Calculated properties

## RuZn2Si (space group P63/mmc)
HSE06 results
remark: doubtful
electronic density of states near the Fermi level (within about 0.2 eV): 0.300 states/eV per atom

## Ta2NbWC3 (space group R3m)
HSE06 results
electronic density of states near the Fermi level (within about 0.2 eV): 0.298 states/eV per atom

## Mg2LaAs2, (10-11) surface slab, slab thickness of about 10 Å, indexed in the ordered cell, As atoms nearest the surface replaced with Bi
vdW-DF results
electronic density of states near the Fermi level (within about 0.2 eV): 0.562 states/eV per atom

## MnP-type PtGe, (110) slab, film thickness 7.8 Å
WC results
electronic density of states near the Fermi level (within about 0.2 eV): 0.407 states/eV per atom

## Sc4FeCo3 (space group I4/mmm)
PBEsol+SOC results
electronic density of states near the Fermi level (within about 0.2 eV): 0.614 states/eV per atom

## La6IrCo (space group R-3), (10-10) slab, film thickness 7.8 Å
vdW-DF-C09 results
electronic density of states near the Fermi level (within about 0.2 eV): 1.264 states/eV per atom

## NbV2C2 (space group R-3m), (11-20) slab, film thickness 7.5 Å
PBEsol results
electronic density of states near the Fermi level (within about 0.2 eV): 0.603 states/eV per atom
spin polarisation in the vicinity of the Fermi level: 2.07 %
largest atomic spin magnetic moment: 0.382 μB

## Hf3Ta2S2Se8 (space group Cm), atomically thin sheet, 2 ML
r2SCAN+rVV10 results
electronic density of states near the Fermi level (within about 0.2 eV): 0.318 states/eV per atom

## Ca2Pt2Cd (space group Immm), (010) slab, film thickness 5.8 Å
BEEF-vdW results
electronic density of states near the Fermi level (within about 0.2 eV): 0.375 states/eV per atom

## Ni8P (space group I4/mmm)
HSE12s results
remark: doubtful: the run may have ended in a false, metastable or unconverged electronic or spin state
electronic density of states near the Fermi level (within about 0.2 eV): 0.249 states/eV per atom
spin polarisation in the vicinity of the Fermi level: -0.01 %
largest atomic spin magnetic moment: 0.874 μB

## PtNi3 (space group I4/mmm), (100) slab, film thickness 3.6 Å
HSE06 results
remark: doubtful: the cells may be in different spin or electronic states, so their differences needn't come from the stated change
electronic density of states near the Fermi level (within about 0.2 eV): 0.241 states/eV per atom
spin polarisation in the vicinity of the Fermi level: -0.30 %
largest atomic spin magnetic moment: 1.283 μB

## ZrTa2N (space group P4/nmm)
HSE06 results
electronic density of states near the Fermi level (within about 0.2 eV): 0.439 states/eV per atom

## HfZr3Nb, (010) film, about 14 Å thick (on the ordered crystal's own axes)
HSE03 results
electronic density of states near the Fermi level (within about 0.2 eV): 1.090 states/eV per atom

## Pt6Cu5Sb, (001) surface slab, slab thickness of about 12 Å, indexed in the ordered cell, Cu atoms nearest the surface replaced with Ag
HSE06 results
electronic density of states near the Fermi level (within about 0.2 eV): 0.301 states/eV per atom

## RuIr3 (space group P4/mmm), (110) surface, 3.8 Å film
r2SCAN+SOC results
electronic density of states near the Fermi level (within about 0.2 eV): 1.645 states/eV per atom

## Mg4Rh5Ge (space group P4/mmm), (110) slab, film thickness 8.6 Å
r²SCAN results
electronic density of states near the Fermi level (within about 0.2 eV): 0.655 states/eV per atom

## Sc4Co2Au (space group R-3m)
LDA results
electronic density of states near the Fermi level (within about 0.2 eV): 0.582 states/eV per atom

## CoPdP (space group P4/nmm)
TM results
electronic density of states near the Fermi level (within about 0.2 eV): 0.267 states/eV per atom

## Nb2Rh5Pt5 (space group C2/m), (100) slab, film thickness 10.4 Å
PBEsol results
electronic density of states near the Fermi level (within about 0.2 eV): 1.108 states/eV per atom

## Mg2YGa4 (space group C2/c), (001) slab, film thickness 11.5 Å
PBEsol results
electronic density of states near the Fermi level (within about 0.2 eV): 0.517 states/eV per atom

## Co2Pd6Ni (space group Fmmm), (010) surface, 11.1 Å film
PBEsol results
electronic density of states near the Fermi level (within about 0.2 eV): 1.114 states/eV per atom
spin polarisation in the vicinity of the Fermi level: -61.50 %
largest atomic spin magnetic moment: 2.100 μB

## Rh, (0001) surface slab, ~13 Å thick, outermost Rh replaced by Ru
HSE06 results
electronic density of states near the Fermi level (within about 0.2 eV): 1.047 states/eV per atom

## SrNi4P2 (space group Cmmm), (100) slab, film thickness 9.7 Å
WC results
electronic density of states near the Fermi level (within about 0.2 eV): 0.757 states/eV per atom

## Sc5GeTe5 (space group C2/m), (100) slab, film thickness 6.0 Å
SG4 results
electronic density of states near the Fermi level (within about 0.2 eV): 0.672 states/eV per atom

## Ba3Mg2 (space group P4/mmm)
OFR2 results
electronic density of states near the Fermi level (within about 0.2 eV): 1.068 states/eV per atom

## Fe5Pd7 (space group C2/m), (100) slab, film thickness 19.8 Å
r²SCAN results
electronic density of states near the Fermi level (within about 0.2 eV): 0.649 states/eV per atom
spin polarisation in the vicinity of the Fermi level: -59.96 %
largest atomic spin magnetic moment: 3.474 μB

## SrLaPt2As2 (space group P-3m1), (11-20) surface, 8.6 Å film
r2SCAN+SOC results
electronic density of states near the Fermi level (within about 0.2 eV): 0.765 states/eV per atom

## Mg2Ir2Si (space group P4/mbm)
HSE06 results
electronic density of states near the Fermi level (within about 0.2 eV): 0.320 states/eV per atom

## ScNbCo2 (space group P4/mmm), (110) slab, film thickness 4.3 Å
r²SCAN results
electronic density of states near the Fermi level (within about 0.2 eV): 0.788 states/eV per atom
spin polarisation in the vicinity of the Fermi level: -4.55 %
largest atomic spin magnetic moment: 0.716 μB

## PdAu4Ag4 (space group I4/mmm), (001) slab, film thickness 4.0 Å
HSEsol results
remark: doubtful: the k-mesh, or the interpolation on it, may be too coarse
electronic density of states near the Fermi level (within about 0.2 eV): 0.281 states/eV per atom

## TaPd (space group P4/nmm), (100) slab, film thickness 9.8 Å
r2SCAN+SOC results
electronic density of states near the Fermi level (within about 0.2 eV): 0.956 states/eV per atom

## Ta4Au (space group Fmmm), (010) slab, film thickness 9.0 Å
BEEF-vdW results
electronic density of states near the Fermi level (within about 0.2 eV): 0.842 states/eV per atom